Simulation summary

[r2SCAN] Ru (P63/mmc), Mg-C pair (Mg on Ru's site and interstitial C), 96-site supercell, 4.51 Å apart, sharing 1 host neighbour, C beside 6 Ru: shortest C-Ru interatomic distance = 1.95 Å